Q: What does r2SCAN+rVV10//rev-vdW-DF2 give for the bond-breaking step HCOOH* → HCOO* + hydrogen adatom on molybdenum (110) with a preadsorbed CH2CHCHCH2 density of 1.8 nm⁻² (1.12 nm² cell) (remark: not checked against measurements; the layer has a lower arrangement that the search missed)?
A: The surface reaction energy ΔE, each adsorbate in its own cell is -1.62 eV.

Task: estimate the RPBE//rev-vdW-DF2 result for the reaction cod* + O* → cyclo[CCH2CH2CHCHCH2CH2CH]* + OH* on Ir(100) (cod: 1,5-cyclooctadiene) (remark: not checked against measurements).
Answer: surface reaction energy ΔE, each adsorbate in its own cell -0.13 eV

Task: estimate the optB88-vdW//rev-vdW-DF2 result for CH3NC(CH3)NCH* → CH3CNCH* + CH3N* on Co/Si-terminated CoSi2(110) (remark: not checked against measurements).
Answer: surface reaction energy ΔE, each adsorbate in its own cell -0.20 eV

Q: What does optB88-vdW//rev-vdW-DF2 give for the reaction Ti(N(CH3)2)4* + H* → Ti(N(CH3)2)3* + HN(CH3)2* on Si/Ti-terminated Ti5Si3(0001) (remark: this method puts whole depositions too far uphill; the program warned about an electronic state)?
A: The surface reaction energy ΔE, each adsorbate in its own cell is 0.44 eV.

Q: What does rev-vdW-DF2//r2SCAN+rVV10 give for the etch step *GaCl + Cl2(g) → *GaCl-Cl + Cl (on 1 N), where Cl is shared with Ga (Cl2 splitting its Cl-Cl bond; once the site has reacted with 1 Cl2) on GaN(10-10) at zero adsorbate coverage (0.99 nm² cell) (remark: not checked against measurements; other bonds change too; the product is barely a minimum; the product isn't quite the equation's)?
A: The reaction energy relative to the separated reactants is -2.17 eV.

Q: What does r2SCAN+rVV10 give for the reaction O-H* + O-Ti(C5H5)(NMe2)2* → (O)2Ti(C5H5)(NMe2)* + HNMe2 (later ligand exchange; following O-H* + TiCp(NMe2)3 → O-Ti(C5H5)(NMe2)2* + HNMe2; the grafted Ti is bonded to one O of the surface) on amorphous SiO2 with a surface OH density of 4.1 nm⁻² (1.45 nm² cell) (remark: not checked against measurements; one patch of a glass that a learned potential made)?
A: The energy of reaction including desorption of the gaseous product is 0.06 eV, the reaction energy at the most stable site found, to the separated products is -0.03 eV, the ΔE_rxn to the adsorbed products, prior to product desorption is -0.43 eV and the volatile by-product desorption energy is 0.49 eV.

Task: estimate the RPBE//rev-vdW-DF2 result for the reaction NiCp(NO)* + H* → Ni(NO)* + CpH* on Ni/Si-terminated NiSi(010) (axes b < a < c) (remark: this method puts whole depositions too far uphill).
Answer: surface reaction energy ΔE, each adsorbate in its own cell -0.24 eV

Q: What does HSE06-D3(BJ)//r2SCAN+rVV10 give for the reaction SiCl3* + H* → SiCl2* + HCl(g) (elimination from an adsorbed fragment; the group's Cl leaves with the other site's H) at two bonded surface atoms (Ge-SiCl3 and Ge-H) on Ge(110) with H termination away from the reaction site (1.36 nm² cell) (remark: not checked against measurements)?
A: The energy of reaction to the separated products, best of the sites examined is 2.39 eV.

Task: estimate the rev-vdW-DF2 result for the reaction Al(C2H5)(dmap)* → Al(dmap)* + C2H5* on Al/Cu-terminated θ-CuAl2(101) (dmap: 1-dimethylamino-2-propoxide) (remark: this method puts whole depositions too far uphill).
Answer: surface reaction energy ΔE, each adsorbate in its own cell 0.15 eV

Task: estimate the RPBE//r2SCAN+rVV10 result for the reaction SiH2Cl* → SiH2* + Cl* (decomposition of an adsorbed fragment; the group's Cl moves to a surface Ge atom that is three or more bonds from its site, and its Si atom bonds to a surface Ge atom that is two bonds from its site) at the two atoms of one dimer (Ge-SiH2Cl and Ge-Cl) on (001)-(2×1) surface of Si with a Ge surface layer one atom thick, clean away from the reaction site (2.36 nm² cell) (remark: not checked against measurements; the reference surface relaxed to a lower form).
Answer: net energy change on reaction, ΔE 0.55 eV and reaction energy to the product, at the best site found 0.14 eV

Task: estimate the rev-vdW-DF2 on r2SCAN+rVV10 geometries result for the reaction B-O + HCl → B-Cl + H-O of one molecule with one B-O bond in borosilicate glass with four B to 15 Si (modelled as Si30B8O72) (at one 1.37 Å bond picked for a low transition state, with the attacked B bonded to 3 O, and the leaving O to 1 B and 1 Si at an angle of 130° to the bond) (remark: the same calculation in r2SCAN+rVV10 missed its lab check on reaction energies; the glass is a bond-switching model; the attacked bond doesn't fully break).
Answer: ΔE_r with respect to the isolated gas molecule and the empty glass host (exothermic if < 0) 0.17 eV

Q: What does RPBE//rev-vdW-DF2 give for the reaction Al(N(CH3)2)2(dmap)* → Al(N(CH3)2)2* + dmap* on Al-terminated Ni2Al3(10-11) (dmap: 1-dimethylamino-2-propoxide) (remark: this method puts whole depositions too far uphill)?
A: The surface reaction energy ΔE, each adsorbate in its own cell is -0.22 eV.

Task: estimate the HSE06-D3(BJ)//r2SCAN+rVV10 result for the etch step (*Si)2SiI2 + I(g) → (*Si)SiI3 + *Si• (I• breaking the Si-Si back bond; once the site has reacted with 1 HI) on (2×1) Si(100) with H on every dimer atom, one each (1.18 nm² cell) (remark: not checked against measurements; its electronic state is in doubt; without the halogen atom's spin-orbit coupling).
Answer: reaction energy relative to the separated reactants -0.80 eV

Task: estimate the r2SCAN on r2SCAN+rVV10 geometries result for the reaction Ga-O + NH3 → Ga-NH2 + H-O of one molecule with one Ga-O bond in Ga2O3 (amorphous) (at one 1.79 Å bond picked for a low transition state and for a low product, with the attacked Ga bonded to 4 O, and the leaving O to 2 Ga at an angle of 103° to the bond) (remark: the same calculation in r2SCAN+rVV10 missed its lab check on reaction energies; a learned potential made the glass; other bonds change too; the search is unsure in glasses with a metal; the attacked bond doesn't fully break; includes a lasting rearrangement of the glass).
Answer: ΔE_r with respect to the isolated gas molecule and the empty glass host (exothermic if < 0) -0.83 eV

Task: estimate the rev-vdW-DF2 result for the reaction hfac* + H2O2* → Hhfac* + OOH* on Cu(111) (Hhfac: hexafluoroacetylacetone (enol), hfac: hexafluoroacetylacetonate) (remark: not checked against measurements).
Answer: surface reaction energy ΔE, each adsorbate in its own cell 0.00 eV

Q: What does r2SCAN+rVV10//rev-vdW-DF2 give for the reaction Al(N(CH3)2)(iPr-amd)* → Al(iPr-amd)* + N(CH3)2* on Al-terminated NiAl(100) (iPr-amd: N,N'-diisopropylacetamidinate) (remark: this method puts whole depositions too far uphill)?
A: The surface reaction energy ΔE, each adsorbate in its own cell is -0.36 eV.

Q: What does r2SCAN+rVV10 give for the ligand transfer F* + Al(CH3)3 → CH3* + AlF(CH3)2, which hands CH3 to a top La atom (originally bonded to 9 F; already with 1 CH3 in place of as many F) on LaF3(0001) (1.33 nm² cell) (remark: not checked against measurements; the ligand ends on another atom)?
A: The reaction energy from the separated reactants to the separated products is 0.83 eV and the ΔE_des of the gaseous product is 1.09 eV.

Task: estimate the rev-vdW-DF2 on r2SCAN+rVV10 geometries result for the reaction P-O + HBr → P-Br + H-O of one molecule with one P-O bond in P-doped silica glass (PSG, atomic P/Si = 1/8, Si32P4O74 supercell) (lowest found in a search over such bonds) (remark: the same calculation in r2SCAN+rVV10 missed its lab check on reaction energies; the glass is a bond-switching model).
Answer: ΔE_r with respect to the isolated gas molecule and the empty glass host (exothermic if < 0) -0.16 eV

Q: What does r2SCAN+rVV10//rev-vdW-DF2 give for the reaction Ru(Me-amd)(CO)* → Ru(CO)* + Me-amd* on Al/Ru-terminated RuAl(110) (Me-amd: N,N'-dimethylacetamidinate) (remark: this method puts whole depositions too far uphill; the slab's lower magnetic state isn't used)?
A: The surface reaction energy ΔE, each adsorbate in its own cell is 0.59 eV.

Task: estimate the RPBE//rev-vdW-DF2 result for CH3CH(CH3)NCHCH3* → CH3CH(CH3)NCCH3* + H*, Al/Cu-terminated η2-CuAl(001), axes b < c < a (remark: not checked against measurements).
Answer: surface reaction energy ΔE, each adsorbate in its own cell -0.07 eV

Task: estimate the rev-vdW-DF2 result for the reaction Ta((CH3)3CN)* → Ta* + (CH3)3CN* on Al-terminated Al3Ta(110) precovered with 17.2 Al per nm² (1.4 nm² cell) (remark: this method puts whole depositions too far uphill; the surface itself rearranges; the layer rearranges into a higher form than its reference, and a lower one may exist; an adsorbed state may be short-lived).
Answer: surface reaction energy ΔE, each adsorbate in its own cell 0.36 eV

Q: What does optB88-vdW//rev-vdW-DF2 give for O3* dissociation to O2* and O* on Rh(211) with 1.7 preadsorbed methylcyclopentadienyl groups per nm² (1.78 nm² cell) (remark: not checked against measurements; an adsorbed state may be short-lived; it may split as it lands; the layer rearranges into a lower form than its reference; the layer has a lower arrangement that the search missed)?
A: The surface reaction energy ΔE, each adsorbate in its own cell is -2.72 eV.

Q: What does RPBE//rev-vdW-DF2 give for Ti(CH3)Cl* → Ti(CH3)* + Cl* on Al3Ti(110), Al-terminated, 5.7 Al(CH3) nm⁻² precoverage (1.4 nm² cell) (remark: this method puts whole depositions too far uphill; an adsorbed state may be short-lived; the layer has a lower arrangement that the search missed; the search may have missed a lower arrangement of the layer)?
A: The surface reaction energy ΔE, each adsorbate in its own cell is 0.21 eV.

Q: What does RPBE//r2SCAN+rVV10 give for the reaction Al(CH3)2* + H* → AlCH3* + CH4(g) (elimination from an adsorbed fragment; the group's CH3 leaves with the other site's H) at two bonded surface atoms (Al-H and N-Al(CH3)2) on AlN(10-10) slab, otherwise clean (1.23 nm² cell) (remark: not checked against measurements; the surface rearranged as it relaxed)?
A: The energy of reaction including desorption of the gaseous product is 0.57 eV, the ΔE_rxn to the adsorbed products, prior to product desorption is 0.64 eV and the volatile by-product desorption energy is -0.07 eV.

Task: estimate the rev-vdW-DF2 result for SiH3Cl* → SiH2Cl* + H* on NbSi2(10-12), Si-terminated, 3.9 N(CH3)2 nm⁻² precoverage (1.53 nm² cell) (remark: not checked against measurements; an adsorbed state may be short-lived).
Answer: surface reaction energy ΔE, each adsorbate in its own cell -0.84 eV

Q: What does RPBE//rev-vdW-DF2 give for the reaction Mo(HN(CH3)2)(N(CH3)2)3(NH2)* → Mo(N(CH3)2)3(NH2)* + HN(CH3)2* on Mo/N-terminated β-Mo2N(001) (remark: this method puts whole depositions too far uphill)?
A: The surface reaction energy ΔE, each adsorbate in its own cell is -1.49 eV.

Q: What does optB88-vdW//rev-vdW-DF2 give for cleavage of chlorine from surface-bound MoCl4, with MoCl3 and Cl both staying adsorbed, on Mo5Si3(110) terminated by silicon (remark: this method puts whole depositions too far uphill; a bond is so stretched that an adsorbate may be little more than its pieces)?
A: The surface reaction energy ΔE, each adsorbate in its own cell is -1.38 eV.

Q: What does rev-vdW-DF2 on r2SCAN+rVV10 geometries give for the reaction Si-O + H2S → Si-SH + H-O of one molecule with one Si-O bond in carbon-bridged OSG (SiCOH) with bridging CH2:O = 1:3 (model Si32C16O48H32) (at one 1.63 Å bond picked for a low transition state, with the attacked Si bonded to 3 O and 1 C, and the leaving O to 2 Si at an angle of 138° to the bond) (remark: the same calculation in r2SCAN+rVV10 missed its lab check on reaction energies; the glass is a bond-switching model)?
A: The ΔE_r with respect to the isolated gas molecule and the empty glass host (exothermic if < 0) is 1.06 eV.

Task: estimate the r2SCAN+rVV10 result for the ligand transfer Cl* + Zn(CH3)2 → CH3* + ZnCl(CH3), which hands CH3 to a top Ni atom (originally bonded to 5 Cl) on NiCl2(10-14) (1.44 nm² cell) (remark: not checked against measurements; its electronic state is in doubt; the product has a lower form).
Answer: reaction energy from the separated reactants to the separated products 1.26 eV

Task: estimate the r2SCAN+rVV10//rev-vdW-DF2 result for the reaction Hf(NH3)Cl3* → HfCl3* + NH3* on Hf/N-terminated HfN(100) (remark: this method puts whole depositions too far uphill).
Answer: surface reaction energy ΔE, each adsorbate in its own cell 0.09 eV

Q: What does rev-vdW-DF2 give for Si3H8* → SiH3SiH2* + SiH3* on NiSi2(111) with Si termination and a PF3 precoverage of 1.7 per nm² (1.15 nm² cell) (remark: not checked against measurements; an adsorbed state may be short-lived)?
A: The surface reaction energy ΔE, each adsorbate in its own cell is -1.11 eV.

Q: What does r2SCAN+rVV10//rev-vdW-DF2 give for SiH4(a) → SiH3(a) + H(a) on the Ru(0001) surface with a preadsorbed chlorine density of 6.9 atoms/nm² (1.02 nm² cell) (remark: not checked against measurements; it may split as it lands)?
A: The surface reaction energy ΔE, each adsorbate in its own cell is -0.35 eV.